First-principles data

[DFT-PBEsol] Al5 Mo1 (space group No. 167), V_Al-V_Mo divacancy (remark: not checked against measurements): binding energy (positive if they attract) (Al vacancy and Mo vacancy) = 0.06 eV